When P substituting for Si, plus added H, near the SiO$_{2}$/Si(001) interface in structural model 3 (0.3 Å from interface 1 on the Si side) is calculated with DFT-r2SCAN (remark: one site in one model; the passivant doesn't stay bonded at the defect; not checked against measurements), the energy released on trapping interstitial hydrogen from 8.3 Å inside the silicon (positive if bound, Fermi energy at the silicon valence band top) is 1.89 eV, the energy gained on trapping H from an interstitial site 8.3 Å deep in the Si with E$_{F}$ at Si midgap is 2.65 eV and the energy gained on trapping H from an interstitial site 8.3 Å deep in the Si with E$_{F}$ at the bottom of the Si conduction band is 2.97 eV.